Crystal; Symmetry; System; Functional; Result
MgIn3; P4/mmm, no. 123; relaxed from Cmmm; DFT (LDA); "elastic tensor component C33 65.59 GPa; elastic tensor component C44 11.41 GPa; structural energy difference relative to the P4/mmm form 0.00 meV atom⁻¹; VRH Poisson's ratio 0.384; aggregate compressional wave velocity VP 3.087 km s⁻¹; aggregate shear-wave velocity VS 1.340 km s⁻¹"
IrNi3Si2; P-3m1; on the lattice of CoNi3Si2; DFT (PBE); "nearest-neighbor distance averaged over all atoms 2.334 Å; mean bond length between the Ir site and its 14 nearest neighbours 2.584 Å"